Simulation summary

Q: What does PW6B95-D3(BJ)//ωB97X-D3(BJ) give for the silylation channel of the gas-phase SiH3N(CH3)2 + SiHCl3 reaction leading to SiH3SiCl3 + HN(CH3)2 (remark: not checked against measurements)?
A: The reaction enthalpy at 298 K is 41.2 kJ/mol.

Q: What does PBE0-D3(BJ) on r2SCAN+rVV10 geometries give for one HF molecule in amorphous Si36N22C28H54 (SiCN:H, [H] = 39 at.%) (at one cell's bottleneck, centred 1.35 Å from the nearest atom of the undisturbed glass, closest contact H to N 1.97 Å) (remark: not checked against measurements; the glass is a bond-switching model; for the intact gas, which may also react with the glass; what the saddle joins is unconfirmed; the barrier is only a lower bound for its path; a lower path may be missing)?
A: The barrier to permeation (highest point of the easiest path through the glass, relative to the free gas) is 0.57 eV and the barrier to diffusion (highest point of the easiest path through the glass, relative to the lowest site) is 1.34 eV.

Q: What does scalar-relativistic r2SCAN give for a pair of neutral He and Ge atoms in vacuum (lowest electronic state found)?
A: The highest occupied orbital energy (1.3 Å apart) is -4.88 eV, the highest occupied orbital energy (1.4 Å apart) is -4.79 eV, the highest occupied orbital energy (1.5 Å apart) is -4.73 eV, the highest occupied orbital energy (1.6 Å apart) is -4.68 eV, the highest occupied orbital energy (1.8 Å apart) is -4.64 eV and the highest occupied orbital energy (2 Å apart) is -4.63 eV.

Task: estimate the r2SCAN + spin-orbit coupling result for InPtLi2 (space group No. 216) (remark: not checked against measurements).
Answer: electron-phonon coupling constant λ 0.407, transport electron-phonon coupling constant λ_tr 0.411 and logarithmic average phonon energy ω_log 10.4 meV

Q: What does RPBE//rev-vdW-DF2 give for the dissociation of adsorbed CH3C(CH)OH into adsorbed CH3C(C)OH and adsorbed H on the Ru/Si-terminated (110) surface of CsCl-type RuSi?
A: The activation barrier from the adsorbed reactant is 0.24 eV.

Task: estimate the LAK on r2SCAN geometries result for an O atom (bonded to 1 Ga and 2 Zn; 2.44 Å from the defect) at interstitial H (charge -1; as H on metal; nearest metals Zn at 1.7 Å, Zn at 1.8 Å, Zn at 1.9 Å, In at 3.3 Å and In at 3.3 Å) in amorphous InGaZnO_x (In/Ga/Zn molar ratio 5/1/3) (remark: such values missed their lab check; a learned potential made the glass; usually not the lowest form at this charge).
Answer: quadrupole coupling C_Q of ¹⁷O 3.38 MHz

Q: What does rev-vdW-DF2 give for gaseous Co(C15H27Si)(C6H10) (C15H27Si has SMILES Cc1c(C)c([Si](C)(C)C(C)(C)C)[c-](C)c1C, C6H10 has SMILES C=C(C)C(=C)C) (from the crystal with space group P-1, 2 formula units per primitive cell, hypothetical packing copied from the Rh analogue)?
A: The dipole moment is 1.87 D and the mean Co-C bond length is 2.029 Å.

Task: estimate the transition-state theory on rev-vdW-DF2//r2SCAN+rVV10 (no better than guessing on published processes) result for the initial uptake of MoCl5 after the inhibitor p-toluidine (100 Pa; a full layer wherever it stays) on bare Mo(110) versus amorphous Si3N4 with 4.3 NH2 and 4.3 NH per nm² (precursor at 10 Pa) (remark: this method missed its lab check on sticking probabilities; first steps on ideal surfaces, not a film's selectivity; one patch of a glass that a learned potential made; the slab has a lower form; this approach missed its lab check on selectivity; uptake on Mo(110) may be too high; uptake on Si3N4 may be too high).
Answer: log10 of the uptake rate on Mo(110) over that on Si3N4 (250 °C) 0.0 and log10 of the uptake rate on Mo(110) over that on Si3N4 (400 °C) 0.5

Q: What does a mean-field microkinetic model on optB88-vdW//rev-vdW-DF2 (worse than guessing on published processes) give for thermal atomic layer deposition of iridium on the Ir(111) surface from Ir(EtCp)(chd) followed by CH3CH(CH3)OH (doses: 10 Pa for 2 s then 100 Pa for 10 s, with 5 s purges, chd: 1,3-cyclohexadiene) (remark: this model missed its lab check; the model has no sink for the precursor's carbon, so any that stays limits growth; no growth of Ir, with solid C favoured; that may be false, as this functional puts deposition too far uphill)?
A: The net Ir growth per cycle (200 °C) is 0.00 atoms/nm², the net Ir growth per cycle (300 °C) is 0.00 atoms/nm² and the net Ir growth per cycle (400 °C) is 0.00 atoms/nm².

Q: What does r2SCAN ΔSCF on r2SCAN+rVV10 geometries give for a Cl atom (bonded to Al of the surface) of reacted HCl (split into Cl (on Al) and H (on N)) on bare AlN(10-10) (coverage 1.08 per nm²) (remark: not checked against measurements; other products may be lower)?
A: The core-level Cl 2p3/2 binding-energy shift (relative to Cl bonded to H in gaseous HCl) is -4.02 eV, the initial-state part of the Cl 2p3/2 shift (relative to Cl bonded to H in gaseous HCl) is -1.73 eV and the final-state (screening) part of the Cl 2p3/2 shift (relative to Cl bonded to H in gaseous HCl) is -2.29 eV.

Q: What does r2SCAN+rVV10 give for a free-standing (011) slab of monoclinic (P21/c) Hf0.5Zr0.5O2 with 8 cation layers (Hf and Zr in alternate planes, at +1.5% biaxial strain, bare) (remark: this method missed its lab check)?
A: The change from the bulk in the spacing between cation layers 1 and 2 (counted from the face with the higher vacuum level) is -18.8 %, the change from the bulk in the spacing between cation layers 2 and 3 (counted from the face with the higher vacuum level) is 7.0 %, the change from the bulk in the spacing between cation layers 3 and 4 (counted from the face with the higher vacuum level) is -4.0 %, the change from the bulk in the spacing between cation layers 4 and 5 (counted from the face with the higher vacuum level) is 2.3 %, the change from the bulk in the spacing between cation layers 5 and 6 (counted from the face with the higher vacuum level) is -4.0 % and the change from the bulk in the spacing between cation layers 6 and 7 (counted from the face with the higher vacuum level) is 7.7 %.

Task: estimate the r2SCAN-D4/SMD//B3LYP-D4 with no outer waters result for the aqueous conversion of [MoO2(C7H5O3)(OH)(H2O)] (distorted octahedral, singlet, ligand bound by 1 carboxyl O and 1 phenolic O, protonated at carboxyl O) to [MoO2(C7H5O3)(OH)] (trigonal bipyramidal, singlet, ligand bound by 1 carboxyl O and 1 phenolic O, protonated at carboxyl O) (balanced by liquid water; ligand, in any protonation state: salicylate) (remark: not checked against measurements).
Answer: standard Gibbs energy change at 25 °C 7.4 kJ/mol

Q: What does scalar-relativistic r2SCAN give for a pair of neutral Cl and V atoms in vacuum (lowest electronic state found, classical scattering by the repulsive part of the potential, V striking Cl at rest, by laboratory energy) (remark: not checked against measurements)?
A: The nuclear stopping cross section (at 244 eV) is 377 eV Å², the nuclear stopping cross section (at 731 eV) is 669 eV Å², the nuclear stopping cross section (at 2437 eV) is 1080 eV Å² and the nuclear stopping cross section (at 7311 eV) is 1460 eV Å².

Task: estimate the HSE06 on r2SCAN geometries result for an In atom (bonded to 5 O; 3.99 Å from the defect) at interstitial H (charge -1; as a hydroxyl; nearest metals Zn at 2.7 Å, In at 2.8 Å, Ga at 2.8 Å, In at 3.0 Å and Zn at 3.1 Å) in low-density amorphous InGaZnO4 (5.24 g/cm³) (remark: such values missed their lab check, which had only other elements; a learned potential made the glass; metals trap two of the electrons, and in HSE06 such forms are almost never as stable as charge +1; includes a lasting rearrangement of the glass; the sign means little, as η is near 1).
Answer: quadrupole coupling C_Q of ¹¹⁵In -196 MHz

Q: What does ωB97M-V//ωB97X-D3(BJ) give for gaseous GeH3(SMe) (name: (methanethiolato)germane) (remark: the ion is at best metastable)?
A: The Ge 4p share of the extra electron's orbital in the relaxed anion is 37 %, the S 3p share of the extra electron's orbital in the relaxed anion is 30 %, the Ge 4s share of the extra electron's orbital in the relaxed anion is 15 %, the H 1s share of the extra electron's orbital in the relaxed anion is 13 % and the root-mean-square radius of the extra electron's orbital in the relaxed anion is 2.3 Å.

Task: estimate the ωB97M-V/SMD//B3LYP-D4 result for the solution-phase reaction H2O2 + Zn(OH)(OIn(OH)2(H2O))(H2O)2 → Zn(OH)(OOH)(H2O)2 + In(OH)3(H2O) (H2O solvent) (undissociated molecules at 1 mol/L in pure water, no explicit solvent) (remark: checked against only a few measurements).
Answer: Gibbs energy of reaction at 25 °C 61.5 kJ/mol and electronic energy of reaction 84.8 kJ/mol